Simulation summary

Crystal & Space group & System & Theory & Result & observed \\
\hline
TiBeSi & P63/mmc & spin-orbit: if heavy & r2SCAN meta-GGA & phonon-limited resistivity at 300 K along the most conductive direction (r2SCAN, with any spin-orbit correction) 10.58 μΩ·cm; ratio of worst-direction to best-direction resistivity in r2SCAN, after any SOC correction 1.42; electrical resistivity due to phonon scattering at 77 K in the Ziman approximation, using r2SCAN with any correction for spin-orbit interaction 0.97 μΩ·cm; (1/ρ)(dρ/dT) of the phonon-limited resistivity at 300 K in r2SCAN with any SOC correction 0.436 % per K; Drude relaxation time at 300 K (r2SCAN, with any spin-orbit correction) 32.7 fs; r2SCAN plasma energy including any spin-orbit correction 3.37 eV & - \\
β-BHO2 & - & - & derived from a symmetry test for piezoelectricity & thin-film sensor figure of merit (FOM) under substrate clamping 0.0 GV/m & - \\
InAl3As4 & P-43m & - & HSE06 hybrid DFT & net spin moment 0.00 μB/atom & - \\
Bi2In2Ga3SnO11 & P3m1 & - & r2SCAN meta-GGA & calculated density 7.55 g/cm^3; energy above the convex hull of competing phases 165 meV/atom; atomization energy per atom 4.38 eV/atom; electronic density of states at the Fermi level N(EF) 0.11 per eV per atom & - \\
Al3Se4 & R-3m & - & r2SCAN+rVV10 & net spin moment 0.00 μB/atom & - \\
CaSO4 & P41212 & - & r2SCAN+rVV10 & formation energy -2.41 eV/atom & CaSO4 (Cmcm): formation enthalpy = -1425.2 kJ/mol (single crystal, 298 K) \\
BaO10Si3Y2 & P2_1/m & - & fully quasi-harmonic phonons in HSE06 (with r2SCAN's k-mesh correction) & full-QHA orientation-averaged linear expansion coefficient αL at 300 K with the HSE06 hybrid functional 5.0 ppm/°C & - \\
AgN4Pa3SSe & R3m & - & HSE06 hybrid DFT & volume per atom 17.4 Å³ per atom & - \\
CrFe2LiO8Rh2(100) surface & P4_32_12 & - & r2SCAN+U & E_surf 1.60 J m-2 & - \\
CaN2O2Y3 & I4/mmm & - & r2SCAN meta-GGA & bulk elastic modulus 155 GPa & - \\
Be5HgI12 & C2 & - & Slack's formula on r2SCAN's elastic constants & phonon thermal conductivity at T = 300 K (Slack model) 0.3 W/m·K & - \\
Ag2CdSiTe4 & Pmn21 & (110) surface & r2SCAN meta-GGA & E_surf 0.18 J m-2 & - \\
Al3MnRu & P3m1 & - & r2SCAN meta-GGA & bulk elastic modulus 118 GPa & - \\
Al3AsS3 & Cm & - & r2SCAN meta-GGA & computed band-gap energy 1.86 eV & - \\
O6SiTa3(0001) surface & R-3m & - & r2SCAN meta-GGA & E_surf 1.27 J m-2 & - \\
BaIr4Si4 & I4/m & - & Meep, on r2SCAN & photomask dense-line image contrast 97.6 %; mask ΔBF between two pitches 5.7 nm & - \\